First-principles data

Crystal	Space group	System	Functional	Remark	Result
HfSiO₄	I4₁/amd, tetragonal	nearest-neighbor Al(Si)–Ti(Hf) pair, charge +1, spin 1, about C1 symmetry, nucleus: Ti with 8 O at 1.94 to 2.35 Å, part of the defect, 4.49 Å from the atom with the most spin	DD-PBE0 on HSE06 geometries	transition-metal guests' couplings missed their lab check; much of the isotropic part may be the PAW potential's error; the orbital term is left out, and may be large	⁴⁷Ti isotropic hyperfine coupling constant 2.00 MHz
o-HfO₂	Pca2₁, orthorhombic	nearest-neighbor F(O)–Ti(Hf) pair, charge -1, spin 1, on the O site with 3 Hf at a mean 2.10 Å, about C1 symmetry, nucleus: Ti with 6 O at 2.16 to 2.39 Å and 1 F at 2.20 Å, part of the defect and with the most spin	r2SCAN on HSE06 geometries	transition-metal guests' couplings missed their lab check; much of the isotropic part may be the PAW potential's error; the electron may be partly the host's own; the orbital term is left out, and may be large; in a test radical the isotropic part was over 25% off the all-electron value	⁴⁷Ti isotropic hyperfine coupling constant 21.9 MHz
rutile TiO2	P42/mnm	Mg on Ti's site next to interstitial H, charge 0, spin 1/2, about C1 symmetry, nucleus: Ti with 6 O at 1.84 to 2.09 Å, 2.09 Å from the atom with the most spin	DD-PBE0 on HSE06 geometries	this charge is never the stable one	⁴⁷Ti isotropic hyperfine coupling constant 3.09 MHz; A_dip(⁴⁷Ti) (A∥ = A_iso + 2A_dip) -0.17 MHz; C_Q(⁴⁷Ti) -20.1 MHz; Voronoi spin population of the atom -0.019 electrons
tetragonal SrTiO₃	-	Mo(Ti), charge +1, spin 1/2, about C1 symmetry, nucleus: Ti with 6 O at 1.89 to 2.02 Å, 3.92 Å from the atom with the most spin	DD-PBE0 on HSE06 geometries	hardly checked against measurements for such a metal; some of the distortion may be the host's own	⁴⁷Ti isotropic hyperfine coupling constant 1.94 MHz; A_dip(⁴⁷Ti) (A∥ = A_iso + 2A_dip) 0.53 MHz
MgO	-	nearest-neighbor Sc(Mg)–Ti(Mg) pair, charge 0, spin 3/2, about C2v symmetry, nucleus: Ti with 6 O at 2.17 to 2.23 Å, part of the defect and with the most spin	r2SCAN on HSE06 geometries	transition-metal guests' couplings missed their lab check; much of the isotropic part may be the PAW potential's error; the orbital term is left out, and may be large; in a test radical the isotropic part was over 25% off the all-electron value	⁴⁷Ti isotropic hyperfine coupling constant 10.2 MHz
4H-SiC	-	nearest-neighbor S(C)–Ti(Si) pair, 4H polytype, charge +1, spin 1/2, on the quasi-cubic site of C and the quasi-cubic site of Si, about Cs symmetry, nucleus: Ti with 4 C at 1.97 to 2.40 Å, 1 S at 2.39 Å and 1 Si at 2.64 Å, part of the defect and with the most spin	HSE	transition-metal guests' couplings missed their lab check; not fully relaxed; much of the isotropic part may be the PAW potential's error; the orbital term is left out, and may be large	⁴⁷Ti isotropic hyperfine coupling constant 33.9 MHz